Simulation summary

Task: estimate the r²SCAN+rVV10 result for the reaction Ru(EtCp)2 → Ru(EtCp)* + EtCp* (Ru(EtCp)2 = bis(ethylcyclopentadienyl)ruthenium) at a full inhibitor layer of aniline (bound by aniline → C6H6N* + H*; 2.7 per nm²), less one molecule per cell, on bare amorphous Al$_{2}$O$_{3}$ surface (1.11 nm² cell) (remark: an unconfirmed saddle; one patch of a glass that a learned potential made).
Answer: reacting Ru–O bond distance at the saddle point 2.09 Å, reacting C–Al bond distance at the saddle point 2.01 Å, smallest of 5 reacting Ru–C interatomic distances at the saddle point 3.53 Å, maximum reacting Ru-C separation at the transition state among 5 4.39 Å and reacting O–Al bond distance at the saddle point 1.77 Å